WN2 in P6422, (10-11) surface, 11.9 Å film / PET-MAD-S 1.6+D3(BJ) (machine-learned potential) / surface energy per unit area 1.60 J m-2
Mg6Pt2Ag in P-3m1, No. 164, (10-11) surface plane, 10.8 Å thin film / HSE06 hybrid DFT (remark: doubtful: it includes the strain energy of another functional's geometry) / surface energy per unit area 0.83 J m-2
TaCo4Ga3 in I4/mmm, No. 139, (100) surface plane, 6.1 Å thin film / HISS (remark: doubtful: it includes the strain energy of another functional's geometry) / surface energy per unit area 1.50 J m-2
Nb5Mo4Al in P4/mmm, No. 123, (110) surface plane, 4.6 Å thin film / MACE-MPA-0 (machine-learned potential) / surface energy per unit area 2.12 J m-2
CuInSn in F-43m, No. 216, (110) surface plane, 17.8 Å thin film / GAM (remark: doubtful: it includes the strain energy of another functional's geometry) / surface energy per unit area 0.37 J m-2
ZnTe in P63mc, (10-10) surface, 7.4 Å film / PET-OMat-S+D3(BJ) (machine-learned potential) / surface energy per unit area 0.50 J m-2; vs observed: ZnTe (F-43m): surface energy 0.56 J/m² ((110) face, fracture energy, fracture experiments)
MgLaZn2In in I-4m2, (100) surface, 8.8 Å film / rev-vdW-DF2 (remark: doubtful: it includes the strain energy of another functional's geometry) / surface energy per unit area 1.12 J m-2
CdPbO3 in R-3, No. 148, (0001) surface plane, 10.0 Å thin film / mBEEF (remark: doubtful: it includes the strain energy of another functional's geometry) / surface energy per unit area 0.58 J m-2
CdIn4Sb4S in R3m, No. 160, (11-20) surface plane, 4.5 Å thin film / SG4 (remark: doubtful: it includes the strain energy of another functional's geometry) / surface energy per unit area 0.31 J m-2
LaNbPO in P4/nmm, (100) surface, 8.0 Å film / HISS (remark: doubtful: it includes the strain energy of another functional's geometry) / surface energy per unit area 1.51 J m-2
Pt8PdAl2 in C2/m, No. 12, (001) surface plane, 17.8 Å thin film / r2SCAN meta-GGA / surface energy per unit area 1.93 J m-2
Pt8Ag in P-31m, No. 162, (0001) surface plane, 13.6 Å thin film / EAM (force field) / surface energy per unit area 2.31 J m-2